First-principles data

| formula | system | method | remark | transition level above valence band (+1/0) [eV] | transition level below conduction band (+1/0) [eV] |
|---|---|---|---|---|---|
| low quartz (silicon(IV) oxide) | O self-interstitial, spin-polarized, total moment 1 μB at charge state +1 and 0 μB at charge state 0, not the lowest-energy structure but a metastable one at charge state +1 | r²SCAN | this method missed its lab check | 0.26 | 6.35 |